Computed values

1. orthorhombic Sc-Rh-Cu compound Sc4RhCu3 (space group #47): r2SCAN meta-GGA formation energy -0.5 eV/atom